Computed values

Within r2SCAN+D3(BJ), the Ga3As2Sb(1 0 0) surface (I-4m2) (8.2 Å thick) (remark: doubtful: it includes the strain energy of another functional's geometry) is found to have a specific surface energy of 0.76 J/m².
HfZrTi2S8 (P1) was studied in PET-MAD-S 1.6 (machine-learned potential), where its bulk modulus B equals 96 GPa.
the CaTlScN2(11-20) surface (R3m) (3.4 Å thick) was studied in rev-vdW-DF2, where its E_vac − E_VBM equals 3.26 eV.
Substitutional N on the O site (NO) (next to 2 Ir and 1 Ru) in RuIrO4 (Cmmm) (biaxial ε∥ = -1.5% on (100) ≡ {110}_tet, doping level 1/16) was studied in LAK, where its density of states within about 0.4 eV of the Fermi energy equals 0.437 states/eV per atom.
the 2H-silver(11-20) surface (5.7 Å thick) was studied in DFT-PBEsol, where its density of states within about 0.2 eV of the Fermi energy equals 0.380 states/eV per atom.
ErRuNiSi2 (I-4m2) was studied in MACE-MPA-0 (machine-learned potential), where its Voigt–Reuss–Hill shear modulus equals 68.00 GPa, its Young's modulus (Voigt–Reuss–Hill average) equals 177.0 GPa, its elastic modulus C11 equals 219.8 GPa, its elastic modulus C12 equals 95.54 GPa, its elastic modulus C13 equals 119.2 GPa and its elastic modulus C33 equals 235.2 GPa.
A thin (110)-oriented layer of InSb (indium antimonide) (with a thickness of about 9 Å) was studied in DFT-PBE, where its E_vac − E_VBM equals 4.56 eV.
Within DFT-PBEsol, the PdNiGe2(1 0 0) surface (Pmn21) (3.5 Å thick) is found to have a vacuum work function of 4.87 eV.
Within DFT-PBEsol, the (0 1 0) facet of SrCl2 (strontium chloride) (Pnnm) (6.6 Å thick) is found to have a specific surface energy of 0.26 J/m².
Within HSE06@PBE, an ultrathin sheet of PbF4 (lead tetrafluoride) (I4/mmm) (2 monolayers) is found to have a calculated Eg (direct) of 4.705 eV.
A neutral Sb-on-In antisite in InSbTe3 (P-1) (30-atom cell, from the pure elements) was studied in PET-MAD-S 1.6 (machine-learned potential), where its energy of formation equals 0.76 eV.
Within DFT-PBEsol, Hf3Fe3Pb2Ge (P-6) is found to have a mean atomic volume of 17.4 Å³ per atom.
A thin (111)-oriented layer of CdF2 (cadmium fluoride) (ca. 10 Å thick, outermost fluorine exchanged for hydrogen) was studied in DFT-PBE, where its CBM depth below vacuum equals 3.39 eV.
Within DFT-PBE, Zn2SeTe (P3m1) is found to have a min. optical phonon freq. at Γ (imag. as negative) of 44.33 1/cm.
Within DFT-PBEsol, the (010) surface of PdAuSn8 (C222) (5.8 Å film) is found to have a vacuum work function of 4.20 eV.
Fe2Ni3 (C2/m) was studied in DFT-r2SCAN (remark: doubtful: it includes the strain energy of another functional's geometry), where its E_f equals -0.02 eV per atom.